r2SCAN+rVV10 predicts that the etch step (*N)2(*NH)ZrF + HF(g) + H2O(g) → (*N)2ZrF2···*NH2 + H2O(g) (HF adding across the Zr-N back bond (to *NH), with H2O as the proton's relay; Zr in place of the reacting Si atom; the site also has a dative bond to *NH) on β-Si3N4(0001) with 6.0 NH2 and 6.0 NH per nm² (1.50 nm² cell) has a final-state length of the newly formed Zr–F bond of 2.01 Å and a final-state length of the newly formed N–H bond of 1.03 Å. r2SCAN+rVV10 predicts that the etch step *ZrF4 + HF(g) → *ZrF4-F + H (on 1 O) (HF splitting its H-F bond) on fluorinated monoclinic ZrO2(-111), with 18.0 F per nm² (at a site with one Zr that starts bonded to O at 1.97, O at 1.99, O at 2.24, F at 2.02, F at 2.07, F at 2.16 and F at 2.36 Å, 1.33 nm² cell) (remark: the product is barely a minimum; the surface is metastable, as it has a lower form) has a final-state length of the newly formed Zr–F bond of 1.96 Å. r2SCAN+rVV10 predicts that the etch step (*O)2ZrF2 + HF(g) + H2O(g) → (*O)ZrF3···*OH + H2O(g) (HF adding across the Zr-O back bond, with H2O as the proton's relay; once the site has reacted with 1 HF; Zr in place of the reacting Si atom; the site also has a dative bond to *OH) on α-cristobalite SiO₂(101) surface with 4.9 single silanols/nm² (1.63 nm² slab model) has a final-state length of the newly formed Zr–F bond of 1.97 Å and a final-state length of the newly formed O–H bond of 0.98 Å.